DFT results

With r2SCAN on HSE06 geometries, we obtain for a tin-on-silicon substitution next to the oxygen self-interstitial in α-quartz SiO2 (P3221, No. 154) (charge +2, spin 1, about C1 symmetry, nucleus: O with 1 O at 1.22 Å, part of the defect and with the most spin) (remark: in a test radical the isotropic part was over 25% off the all-electron value) a ¹⁷O Fermi contact term of -60.6 MHz and a ¹⁷O dipolar hyperfine coupling T (A∥ = a_iso + 2T) of 54.4 MHz.
Calculations on C on O's site next to F on O's site in monoclinic HfO2 (P21/c) (charge +2, spin 1/2, on the O site with 3 Hf at a mean 2.08 Å and the O site with 3 Hf at a mean 2.08 Å, about C1 symmetry, nucleus: O with 3 Hf at 2.05 to 2.13 Å, 2.77 Å from the atom with the most spin) with DD-PBE0 on HSE06 geometries yield a ¹⁷O Fermi contact term of -6.15 MHz, a ¹⁷O dipolar hyperfine coupling T (A∥ = a_iso + 2T) of -3.51 MHz and a net unpaired spin inside the atomic Voronoi polyhedron of 0.026 electrons.
Calculations on a lanthanum-on-hafnium substitution in ordered Hf0.5Zr0.5O2 (Pc, No. 7) (polar orthorhombic phase, Hf and Zr in alternate (001) planes, charge +1, spin 1, about C1 symmetry, nucleus: O with 1 O at 2.08 Å, 1 Hf at 2.11 Å, 1 Zr at 2.12 Å and 1 La at 2.32 Å, 5.25 Å from the atom with the most spin) with PBEsol on HSE06 geometries (remark: a lower, rearranged state exists; the defect's images may have set the spin's place) yield a ¹⁷O Fermi contact term of -18.4 MHz, a ¹⁷O dipolar hyperfine coupling T (A∥ = a_iso + 2T) of -35.0 MHz, a ¹⁷O quadrupole coupling constant of -6.71 MHz and a net unpaired spin inside the atomic Voronoi polyhedron of 0.441 electrons.
Calculations on a vacancy of O next to interstitial H in monoclinic ZrO2 (P21/c) (charge -2, spin 1/2, on the O site with 4 Zr at a mean 2.21 Å, about C1 symmetry, nucleus: O with 3 Zr at 2.05 to 2.15 Å, 5.19 Å from the atom with the most spin) with HSE06 yield a ¹⁷O Fermi contact term of -8.02 MHz, a ¹⁷O dipolar hyperfine coupling T (A∥ = a_iso + 2T) of -1.01 MHz, a ¹⁷O quadrupole coupling constant of -0.92 MHz, an electric field gradient asymmetry parameter of 0.59, a net unpaired spin inside the atomic Voronoi polyhedron of 0.009 electrons and a s contribution to the site's PAW-sphere spin magnetisation of 0.001 electrons.
Calculations on a copper-on-zinc substitution next to an oxygen monovacancy in B4 ZnO (charge +2, spin 1/2, about Cs symmetry, nucleus: O with 1 Cu at 1.85 Å and 3 Zn at 1.97 to 2.02 Å, 1.85 Å from the atom with the most spin, mean of 2 alike) with HSE06 yield a ¹⁷O Fermi contact term of -14.2 MHz, a ¹⁷O dipolar hyperfine coupling T (A∥ = a_iso + 2T) of -12.6 MHz, a ¹⁷O quadrupole coupling constant of -1.13 MHz, an electric field gradient asymmetry parameter of 0.66, a net unpaired spin inside the atomic Voronoi polyhedron of 0.068 electrons and a s contribution to the site's PAW-sphere spin magnetisation of 0.002 electrons.
With DD-PBE0 on HSE06 geometries, we obtain for a nitrogen-on-oxygen substitution next to an oxygen monovacancy in rutile GeO2 (charge +2, spin 1/2, about C2v symmetry, nucleus: O with 3 Ge at 1.88 to 1.90 Å, 3.21 Å from the atom with the most spin, mean of 2 alike) a ¹⁷O Fermi contact term of 0.54 MHz, a ¹⁷O dipolar hyperfine coupling T (A∥ = a_iso + 2T) of -0.61 MHz, a ¹⁷O quadrupole coupling constant of 7.94 MHz and a net unpaired spin inside the atomic Voronoi polyhedron of 0.002 electrons.
With PBEsol on HSE06 geometries, we obtain for a germanium-on-gallium substitution next to a gallium monovacancy in β-Ga2O3 (charge -1, spin 1/2, on the Ga site with 4 O at a mean 1.84 Å and the Ga site with 4 O at a mean 1.84 Å, about Cs symmetry, nucleus: O with 3 Ga at 2.01 to 2.07 Å, with the most spin) (remark: this charge is never the stable one) a ¹⁷O Fermi contact term of -23.7 MHz, a ¹⁷O dipolar hyperfine coupling T (A∥ = a_iso + 2T) of -89.5 MHz, a ¹⁷O quadrupole coupling constant of -8.22 MHz and a net unpaired spin inside the atomic Voronoi polyhedron of 0.607 electrons.
Calculations on a magnesium-on-aluminum substitution next to an aluminum monovacancy in α-Al2O3 (R-3c, No. 167) (charge -1, spin 1/2, about C1 symmetry, nucleus: O with 4 Al at 1.85 to 2.08 Å, 2.28 Å from the atom with the most spin) with DD-PBE0 on HSE06 geometries (remark: the ground state is unsure) yield a ¹⁷O Fermi contact term of -38.3 MHz, a ¹⁷O dipolar hyperfine coupling T (A∥ = a_iso + 2T) of -22.5 MHz, a ¹⁷O quadrupole coupling constant of 3.35 MHz and a net unpaired spin inside the atomic Voronoi polyhedron of 0.127 electrons.
With r2SCAN on HSE06 geometries, we obtain for a germanium-on-indium substitution next to fluorine at an interstitial site in c-In2O3 (charge +1, spin 1/2, on the In site with 6 O at a mean 2.18 Å, about C1 symmetry, nucleus: O with 1 Ge at 2.00 Å and 3 In at 2.21 to 2.28 Å, 2.38 Å from the atom with the most spin) (remark: a lower, rearranged state exists; in a test radical the isotropic part was over 25% off the all-electron value) a ¹⁷O Fermi contact term of -33.2 MHz and a ¹⁷O dipolar hyperfine coupling T (A∥ = a_iso + 2T) of -27.1 MHz.
With r2SCAN on HSE06 geometries, we obtain for an oxygen monovacancy next to hydrogen at an interstitial site in A-type La2O3 (charge -2, spin 3/2, on the O site with 4 La at a mean 2.39 Å, about C3v symmetry, nucleus: O with 6 La at 2.68 to 2.83 Å, 6.52 Å from the atom with the most spin, mean of 3 alike) (remark: the ground state is unsure; in a test radical the isotropic part was over 25% off the all-electron value) a ¹⁷O Fermi contact term of -2.20 MHz and a ¹⁷O dipolar hyperfine coupling T (A∥ = a_iso + 2T) of -0.36 MHz.
Calculations on a magnesium-on-zinc substitution next to a zinc monovacancy in InGaZnO4 (P2/m, No. 10) (Ga and Zn ordered in rows, charge -1, spin 1/2, about C1 symmetry, nucleus: O with 1 Ga at 1.89 Å and 1 Zn at 1.99 Å, with the most spin) with HSE06 (remark: this charge is never the stable one) yield a ¹⁷O Fermi contact term of -47.7 MHz, a ¹⁷O dipolar hyperfine coupling T (A∥ = a_iso + 2T) of -127 MHz, a ¹⁷O quadrupole coupling constant of -13.8 MHz, an electric field gradient asymmetry parameter of 0.40, a net unpaired spin inside the atomic Voronoi polyhedron of 0.851 electrons and a s contribution to the site's PAW-sphere spin magnetisation of 0.012 electrons.
Calculations on a germanium-on-titanium substitution in anatase (TiO2) (charge +1, spin 1/2, about Cs symmetry, nucleus: O with 3 Ti at 1.92 to 2.00 Å, 2.72 Å from the atom with the most spin, mean of 2 alike) with r2SCAN on HSE06 geometries (remark: in a test radical the isotropic part was over 25% off the all-electron value) yield a ¹⁷O Fermi contact term of -10.6 MHz and a ¹⁷O dipolar hyperfine coupling T (A∥ = a_iso + 2T) of -8.31 MHz.